monoclinic Y2CF [P2/m, monoclinic] by r²SCAN => principal component of the electric field gradient at the fluorine site -1.65 ×10²¹ V/m², EFG asymmetry (F) 0.24
tetragonal BaCoSn3 [I4mm, tetragonal] by r²SCAN => principal component of the electric field gradient at the barium site 1.88 ×10²¹ V/m², EFG asymmetry (Ba) 0.10, absolute value of the nuclear quadrupole coupling constant of barium 10.7 MHz, Ba NQR frequency ν_NQR (highest line) 5.38 MHz, principal component of the electric field gradient at the cobalt site -0.94 ×10²¹ V/m², EFG asymmetry (Co) 0.16
triclinic C12H8O4N2 [P-1, triclinic] by r2SCAN+rVV10 => principal component of the electric field gradient at the nitrogen site -9.91 ×10²¹ V/m², EFG asymmetry (N) 0.28, absolute value of the nuclear quadrupole coupling constant of nitrogen 4.90 MHz, N NQR frequency ν_NQR (highest line) 4.02 MHz
tetragonal TaO2 [I4_1/amd, tetragonal] by r²SCAN => principal component of the electric field gradient at the tantalum site 20.0 ×10²¹ V/m², EFG asymmetry (Ta) 0.00, absolute value of the nuclear quadrupole coupling constant of tantalum 1532 MHz, Ta NQR frequency ν_NQR (highest line) 328 MHz, principal component of the electric field gradient at the oxygen site -4.09 ×10²¹ V/m², EFG asymmetry (O) 0.76
hexagonal LaYMg6 [P-6m2, hexagonal] by r²SCAN => principal component of the electric field gradient at the lanthanum site 4.67 ×10²¹ V/m², EFG asymmetry (La) 0.02, absolute value of the nuclear quadrupole coupling constant of lanthanum 23.3 MHz, La NQR frequency ν_NQR (highest line) 4.98 MHz, principal component of the electric field gradient at the yttrium site 2.96 ×10²¹ V/m², EFG asymmetry (Y) 0.01
monoclinic C11H14BCoF4 [Cc, monoclinic] by r2SCAN+rVV10 => principal component of the electric field gradient at the cobalt site 13.4 ×10²¹ V/m², EFG asymmetry (Co) 0.59, absolute value of the nuclear quadrupole coupling constant of cobalt 136 MHz, Co NQR frequency ν_NQR (highest line) 28.0 MHz, principal component of the electric field gradient at the boron site 0.05 ×10²¹ V/m², EFG asymmetry (B) 0.58
orthorhombic HfTi2Rh [Immm, orthorhombic] by r²SCAN => principal component of the electric field gradient at the hafnium site 6.80 ×10²¹ V/m², EFG asymmetry (Hf) 0.72, absolute value of the nuclear quadrupole coupling constant of hafnium 554 MHz, Hf NQR frequency ν_NQR (highest line) 112 MHz, principal component of the electric field gradient at the titanium site 2.44 ×10²¹ V/m², EFG asymmetry (Ti) 0.83
trigonal Ti4Sn2CO [P-3m1, trigonal] by r²SCAN => principal component of the electric field gradient at the tin site -27.6 ×10²¹ V/m², EFG asymmetry (Sn) 0.00, principal component of the electric field gradient at the carbon site 0.15 ×10²¹ V/m², EFG asymmetry (C) 0.00, principal component of the electric field gradient at the oxygen site -1.90 ×10²¹ V/m², EFG asymmetry (O) 0.00
tetragonal Ag2Au [I4/mmm, tetragonal] by r²SCAN => principal component of the electric field gradient at the silver site -1.06 ×10²¹ V/m², EFG asymmetry (Ag) 0.00
hexagonal NbTe2 [P6_3/mmc, hexagonal] by r2SCAN+rVV10 => principal component of the electric field gradient at the niobium site -7.93 ×10²¹ V/m², EFG asymmetry (Nb) 0.00, absolute value of the nuclear quadrupole coupling constant of niobium 61.3 MHz, Nb NQR frequency ν_NQR (highest line) 10.2 MHz, principal component of the electric field gradient at the tellurium site -11.3 ×10²¹ V/m², EFG asymmetry (Te) 0.00
hexagonal ZnIn2S4 [P-3m1] by r2SCAN+rVV10 => principal component of the electric field gradient at the zinc site 5.22 ×10²¹ V/m², EFG asymmetry (Zn) 0.00, absolute value of the nuclear quadrupole coupling constant of zinc 15.4 MHz, Zn NQR frequency ν_NQR (highest line) 4.62 MHz
orthorhombic ZrSn3 [Cmcm, orthorhombic] by r²SCAN => principal component of the electric field gradient at the zirconium site -0.47 ×10²¹ V/m², EFG asymmetry (Zr) 0.51, absolute value of the nuclear quadrupole coupling constant of zirconium 1.98 MHz, Zr NQR frequency ν_NQR (highest line) 0.569 MHz